DFT results

1. HfO2:Sr (Pca2₁, 3.12% cation-site substitution, 1.56% of O sites vacant for charge balance), (111) layer strained biaxially by +2%, random alloy modelled by a single Hf31SrO63 SQS, no domain walls, long axis as 1 and polarization direction as 3, fluorite taken as the nonpolar reference: r²SCAN+rVV10 (remark: not checked against measurements) piezoelectric constant e33 -1.37 C/m², piezoelectric constant e31 -2.28 C/m², piezoelectric constant e32 -1.69 C/m², piezoelectric constant e15 -0.45 C/m², piezoelectric constant e24 0.51 C/m²
2. indium gallium oxide (amorphous, 1 In per 5 Ga), Ga atom (neighbours O at 1.89, 1.92, 2.02 and 2.04 Å; nearest metal Ga at 3.08 Å; 1.86 Å from the defect) with the most spin in its sphere at an O vacancy (charge +1; the missing O was bonded to 1 In and 2 Ga; nearest metals Ga at 1.9 Å, In at 2.2 Å, Ga at 2.4 Å, Ga at 3.4 Å and Ga at 3.7 Å): LAK on r²SCAN geometries (remark: not checked against measurements; a learned potential made the glass; the isotropic part lacks core polarization; this form is never the stable one in HSE06) isotropic ⁶⁹Ga hyperfine coupling 2012 MHz, principal ⁶⁹Ga hyperfine value (smallest in size) 1951 MHz, principal ⁶⁹Ga hyperfine value (middle in size) 1954 MHz, principal ⁶⁹Ga hyperfine value (largest in size) 2132 MHz
3. Pca2₁ HfO2, (001) film, ε_biax = +3%, homogeneous ferroelectric switching, layer-swapping path (polar to spacer, spacer to polar): PBEsol (remark: the same calculation in r2SCAN+rVV10 missed its lab check; real films switch at far lower fields) intrinsic coercive field from the path's steepest slope (forward) 9.1 MV/cm, intrinsic coercive field from the path's steepest slope (backward) 9.0 MV/cm
4. amorphous SiO2 with 4.1 OH per nm², reaction [C6H4N3]* + Ru(tmm)(CO)3 → [C6H4N3]Ru(tmm)(CO)2* + CO (Ru(tmm)(CO)3 = tricarbonyl(trimethylenemethane)ruthenium) at a full inhibitor layer of benzotriazole (bound by benzotriazole + OH* → C6H4N3* + H2O; 2.1 per nm²), 1.45 nm² cell: ωB97M-V//r²SCAN+rVV10 (remark: not checked against measurements; from a constrained structure, not a true saddle; one patch of a glass that a learned potential made; the slab has a lower form; the true top may be higher) transition-state energy (relative to the separated reactants) 0.23 eV, activation barrier (from the adsorbed state) 1.10 eV
5. antipolar Pbca phase of ZrO2 with 6.25% Si substitution on the cation sublattice, lattice-matched to the polar phase's (111) plane under -3% biaxial strain, own minimum-energy orientation, cation disorder from a single Zr30Si2O64 SQS: r²SCAN+rVV10 mean Bader charge of Si 3.29 e, mean Bader charge of Zr 2.68 e, mean Bader charge of O -1.36 e
6. gas-phase reaction IrCp(CO)(CNMe) → IrCp(CO) + CNMe, CNMe: methyl isocyanide: a collision-limit estimate on PBE0-D3(BJ) (remark: not checked against measurements; a ground state's spin is unsure) log10 of an upper bound on the high-pressure rate constant in s⁻¹ (200 °C) -14.2, log10 of an upper bound on the high-pressure rate constant in s⁻¹ (300 °C) -8.5, log10 of an upper bound on the high-pressure rate constant in s⁻¹ (400 °C) -4.5
7. the reaction Mo((CH3)3CN)2(N(CH3)2)2* → Mo((CH3)3CN)2(N(CH3)2)* + N(CH3)2* on Si-terminated tetragonal MoSi2(112): RPBE//rev-vdW-DF2 (remark: this method puts whole depositions too far uphill) reaction energy (each species adsorbed separately) -1.81 eV
8. reaction TiCl4* + Si* → TiCl3* + SiCl* on Si-terminated TiSi(210) (axes b < c < a): r²SCAN+rVV10//rev-vdW-DF2 (remark: this method puts whole depositions too far uphill) reaction energy (each species adsorbed separately) 0.18 eV